DFT results

Compound & Symmetry & Case & Functional & Result \\
\hline
NaMoSi2O6 & C2/c & - & r2SCAN meta-GGA & formation energy -2.59 eV per atom \\
Ac2SeS2 & P-3m1 & - & HSE06 hybrid DFT & calculated band gap 3.24 eV \\
gallium orthotantalate (GaTaO4) & P2_1 & - & r2SCAN+rVV10 & volume 10.2 Å³ per atom \\
Ca4Fe3O9 & Cm & - & r2SCAN meta-GGA & formation energy -2.43 eV per atom \\
YAlB4 & Cmmm & compare: mixture & LDA against the same mixture & energy in LDA above the mixture of its competing phases -13 meV per atom \\
NbMoTe3I & P3m1 & - & r2SCAN+rVV10 & formation energy -0.43 eV per atom \\
Nb2AsN & P6_3/mmc & - & DFT (PBE) & calculated band gap 0.00 eV \\
AgIrF8 & P42_12 & - & DFT (PBE) & formation energy -1.38 eV per atom \\
MgInBr3 & Pm-3m & - & r2SCAN+rVV10 & magnetic moment 0.00 μB per atom \\
Sc5ZrSi4 & P4/m & - & DFT (PBE) & magnetic moment 0.00 μB per atom \\
Ni3Sb2S2 & R-3m & - & HSE06 hybrid DFT & calculated band gap 0.00 eV \\
CsTlSe & C2/m & - & DFT (PBE) & magnetic moment 0.00 μB per atom \\